According to HSE06, ScTlF6 (scandium thallium fluoride) (space group R-3, No. 148) has a computed direct gap E_g,dir of 6.321 eV. At the r2SCAN level, SrMgPt4Sn2 intermetallic (space group R-3m, No. 166) (uniaxially strained by +0.5% along [0001]) shows a density of states N(E) averaged over approximately E_F ± 0.2 eV of 0.328 states/eV per atom, an elastic strain energy of 0.117 meV/atom and a uniaxial stress σ (positive in tension) of 0.405 GPa. According to LDA, CsK2TlCl4 (cesium potassium thallium chloride) (space group P2/m, No. 10) has an atomic volume of 30.7 A^3/atom. According to SevenNet-l3i5 (machine-learned potential), Ag4AlGa3Te8 (silver aluminum gallium telluride) (space group C2, No. 5) has a min. optical phonon freq. at Γ (imag. as negative) of 25.55 cm^-1. At the r2SCAN+D3(BJ) level, W3Se3S2Te (space group Cm, No. 8) (+6.75% shear deformation between [100] and [010]) shows a strong-absorption onset (α = 10 μm⁻¹) of 1.793 eV, an optical reflectance for 589 nm light of 40.12 %, a real part of the complex refractive index at 589 nm of 4.374, an Im(ñ) at 589 nm of 0.584, a real part of the complex refractive index at 193 nm of 2.043 and an Im(ñ) at 193 nm of 2.287. At the GFN1-xTB (tight binding) level, Pb4SSe2Te (space group F222, No. 22) shows a min. optical phonon freq. at Γ (imag. as negative) of -117.7 cm^-1. According to HSE06+D3, C2H8ClNOGe (space group P-1, No. 2) (at 4.5 gigapascals) has an a of 5.312 Å, a unit-cell edge length b of 5.929 Å, a unit cell dimension c of 8.268 Å, a ρ of 2.312 g cm⁻³, an average nearest-neighbor distance of 1.307 Å and a minimum first-shell coordination distance d_min of H of 1.084 Å. At the HSE06 level, MoWSi4 (molybdenum tungsten silicide) (space group P4/nmm, No. 129) ((001) in-plane biaxial strain of +2%) shows a computed energy gap of 0.00 eV. According to DD-r2SCANH, Rb5AgO2Te (space group P4/mmm, No. 123) has a computed direct gap E_g,dir of 3.539 eV. At the HSE06 level, BaCdZn2 intermetallic (space group R3m, No. 160) shows an atomic volume of 28.0 A^3/atom. According to OFR2, Y3C (yttrium carbide) (space group R-3m, No. 166) (at 0.5 gigapascals) has an atomic volume of 24.8 A^3/atom. According to WC, V3Al intermetallic (space group P4/mmm, No. 123) has a computed energy gap of 0.00 eV. Experimentally, V3Al (phase not stated) has a band gap of 0 eV (a metal, no gap). According to PBEsol, Ta2Ag intermetallic (space group Fmmm, No. 69) has a ΔH_f of 0.12 eV atom⁻¹. According to SCAN+rVV10, cubic cesium silver bismuth chloride ((001) in-plane biaxial strain of -0.75%) has a hole conductivity effective mass (directional harmonic mean) of 0.437 m0. At the r2SCAN level, InGaAl4Sb2As4 (space group C2/m, No. 12) shows a density of states N(E) averaged over approximately E_F ± 0.4 eV of 0.389 states/eV per atom. At the optB88-vdW level, COTe (space group R3m, No. 160) (uniaxially strained by -1% along [11-20]) (remark: doubtful: the differences between the cells may be largely numerical noise or rounding) shows a min. optical phonon freq. at Γ (imag. as negative) of 73.29 cm^-1.